Computed values

With DFT-r2SCAN, we obtain for SrCdBiH [P4/nmm] a bulk modulus of 36 GPa.

Calculations on Gd5As2O10Br [C2/m] with DFT-HSE06 yield a computed energy band gap of 4.30 eV.

With DFT-r2SCAN, we obtain for Ce2WC2 [P4_2/mnm] an atomic volume of 16.8 A^3/atom.

With DFT-r2SCAN, we obtain for KMnAs [P4/nmm] an average spin moment per Mn atom including induced moments of 4.63 μB.

Calculations on EuV2O6(IO3) [Pbcm] with DFT-r2SCAN yield an energy above the hull (EAH) of 8 meV atom⁻¹, a cohesive energy per atom of 5.05 eV atom⁻¹, a ρ_calc of 4.86 g/cm^3 and a formation energy per atom including spin-orbit coupling of -2.105 eV atom⁻¹.

Calculations on KScNb6Cl18 [R3] with DFT-r2SCAN yield an average Bader volume of K of 22.9 Å³, an average Bader volume of Sc of 9.9 Å³, an average Bader volume of Nb of 13.8 Å³ and an average Bader volume of Cl of 27.4 Å³.

With r2SCAN+U, we obtain for Ca2Mn(BO3)2 [P-1] a main component Vzz of the EFG tensor at Ca of -0.94 ×10²¹ V/m², an asymmetry parameter η of the Ca EFG tensor of 0.88, a Ca NQCC (absolute value) of 0.929 MHz, a Ca NQR frequency ν_NQR (highest line) of 0.183 MHz, a main component Vzz of the EFG tensor at Mn of -3.06 ×10²¹ V/m² and an asymmetry parameter η of the Mn EFG tensor of 0.43.

Calculations on Na2AsTe2 [P2_12_12_1] with r2SCAN+rVV10 yield an electron effective mass of 1.00 m₀.

With DFT-r2SCAN, we obtain for Ti2Pd9Sb [P4/mmm] a bare intraband plasma frequency ħω_p of 2.42 eV, a lowest of the three principal unscreened plasma energies of 1.78 eV, a solar absorptance at zero transmittance of 37 %, a T_vis of a 10 nm film of 12 %, a width of the photon-energy range with hyperbolic dispersion of 0.00 eV and a mean imaginary dielectric constant ε₂ due to interband transitions at wavelengths of 800 to 2500 nm of 46.

With r2SCAN+rVV10, we obtain for SbTeSe4 [P2/m] a Fermi-level density of states of 0.38 per eV per atom.

Calculations on Tl5I2Br3 [C2/m] with r2SCAN+rVV10 yield a bulk modulus of 18 GPa.

With DFT-r2SCAN, we obtain for Zr4PdAg [P4/mmm] a stiffness matrix element C11 of 190 GPa, a stiffness matrix element C12 of 64.6 GPa, a stiffness matrix element C13 of 104 GPa, a stiffness matrix element C33 of 136 GPa, a stiffness matrix element C44 of 67.0 GPa and a stiffness matrix element C66 of 39.9 GPa.

Calculations on TlLa3O6 [Cmc2_1] with DFT-r2SCAN yield a computed direct gap Eg,dir with spin-orbit coupling included of 2.28 eV.

With DFT-r2SCAN, we obtain for NbRhSb [F-43m] a stiffness matrix element C11 of 224 GPa, a stiffness matrix element C12 of 134 GPa and a stiffness matrix element C44 of 46.8 GPa.

With r2SCAN with spin–orbit coupling, we obtain for FeRh12B6 [Im-3] a spin-only magnetisation of 0.40 T.

Calculations on Ge2SbTe4 [C2/m] with r2SCAN+rVV10 yield a bare intraband plasma frequency ħω_p of 3.02 eV, a lowest of the three principal unscreened plasma energies of 2.72 eV, a lowest plasmon energy ħω_pl of 16.40 eV, a solar absorptance at zero transmittance of 45 %, a T_vis of a 10 nm film of 13 % and a width of the photon-energy range with hyperbolic dispersion of 0.00 eV.

Calculations on Ag2ZnGaS4 [I-4] with DFT-r2SCAN yield a Ga NQCC (absolute value) of 0.686 MHz, a Ga NQR frequency ν_NQR (highest line) of 0.343 MHz, a main component Vzz of the EFG tensor at S of 5.23 ×10²¹ V/m², an asymmetry parameter η of the S EFG tensor of 0.22, a S NQCC (absolute value) of 8.77 MHz and a S NQR frequency ν_NQR (highest line) of 4.42 MHz.

With r2SCAN+U, we obtain for MnFeSi2O6 [C2/c] a stiffness matrix element C11 of 146 GPa, a stiffness matrix element C12 of 66.5 GPa, a stiffness matrix element C13 of 58.1 GPa, a stiffness matrix element C22 of 130 GPa, a stiffness matrix element C23 of 81.4 GPa and a stiffness matrix element C33 of 270 GPa.

With r2SCAN+rVV10 shifted to the HSE06 gap, we obtain for C10H8Cl2HgN2S2 [C2/c] a RI (long-wavelength limit) of 1.85, an electronic dielectric constant of 3.42, a RI at 589 nm of 1.90, a static electronic birefringence of 0.191, an optical anisotropy Δn (589 nm) of 0.206 and a V-number of 21.

Calculations on Li2CoSn3O8 [R-3m] with r2SCAN+U yield an AFM ordering temperature (TN) of 9.1 K, a magnetic ordering temperature in the mean-field approximation of 14 K, a Weiss constant θ of -17 K, a magnon band width of 2.6 meV, a maximum magnon propagation speed of 2.0 km s⁻¹ and a lowest magnon propagation speed of 0.79 km s⁻¹.

Calculations on CoSi64 [R-3m] with DFT-r2SCAN yield a hydrostatic pressure coefficient of the energy gap of -9.9 meV/GPa, a computed band gap volume deformation potential of 0.97 eV and a bulk modulus B of 97.4 GPa.

With DFT-r2SCAN, we obtain for Ti2Fe3Sn [P63/mmc] a ħω_p of 2.38 eV, a vF,rms of 2.57 ×10⁵ m/s, a ρ0λ product of 25.7 ×10⁻¹⁶ Ω m², a lowest free-carrier plasma energy of 1.93 eV, a plasma frequency along the direction where it is highest of 3.09 eV and a product of resistivity and electron mean free path along the most favourable axis of 17.5 ×10⁻¹⁶ Ω m².

Calculations on Na2CePaTe4 [P2/m] with r2SCAN+rVV10 yield a Pa–Te nearest-neighbor distance of 3.14 Å, a Ce–Te nearest-neighbor distance of 3.19 Å and a Na–Te nearest-neighbor distance of 3.20 Å.

Calculations on Ti4Ru5Ga [P4/mmm] with DFT-r2SCAN yield an average Bader volume of Ti of 9.0 Å³, an average Bader volume of Ru of 18.9 Å³ and an average Bader volume of Ga of 11.6 Å³.

With DFT-r2SCAN, we obtain for Pd5GeSi [P4/mmm] (remark: metallic, and in good metals electrons carry most of the heat) a ratio of bulk modulus to shear modulus of 2.63, a compressional wave velocity of 5.17 km s⁻¹, a sound velocity vT (shear mode) of 2.59 km s⁻¹, a mean sound speed of 2.91 km s⁻¹, a ΘD of 351 K and a minimal lattice thermal conductivity (k_min) of 0.95 W m-1 K-1.

With DFT-r2SCAN, we obtain for SrRu2O6 [P63/mcm] an average Bader volume of Sr of 18.1 Å³, an average Bader volume of Ru of 10.0 Å³ and an average Bader volume of O of 14.4 Å³.

With DFT-r2SCAN, we obtain for CuRh(SO4)2 [C2/m] a main component Vzz of the EFG tensor at Cu of 3.96 ×10²¹ V/m², an asymmetry parameter η of the Cu EFG tensor of 0.49, a Cu NQCC (absolute value) of 21.1 MHz, a Cu NQR frequency ν_NQR (highest line) of 11.0 MHz, a main component Vzz of the EFG tensor at Rh of 4.00 ×10²¹ V/m² and an asymmetry parameter η of the Rh EFG tensor of 0.39.

With DFT-r2SCAN, we obtain for RbAuSiH6 [P1] an atomic volume of 15.7 A^3/atom.

Calculations on Ca7Ag2Au2 [Imm2] with DFT-r2SCAN yield a Ca 3d contribution to N(EF) in states per eV per Ca atom of 0.54, an Ag 4d contribution to N(EF) in states per eV per Ag atom of 0.026 and an Au 5d contribution to N(EF) in states per eV per Au atom of 0.033.

Calculations on Mn2PtSb6 [P-31m] with DFT-r2SCAN yield a magnetization M of 0.00 μB/atom.

Calculations on Ag3RuF6 [P2_1/c] with DFT-r2SCAN yield an electron effective mass of 0.55 m₀.

Calculations on KYCu2Sb2 [P-3m1] with r2SCAN+rVV10 yield a ħω_p of 2.22 eV, a vF,rms of 4.95 ×10⁵ m/s, a ρ0λ product of 56.9 ×10⁻¹⁶ Ω m², a lowest free-carrier plasma energy of 0.24 eV, a plasma frequency along the direction where it is highest of 2.71 eV and a product of resistivity and electron mean free path along the most favourable axis of 38.2 ×10⁻¹⁶ Ω m².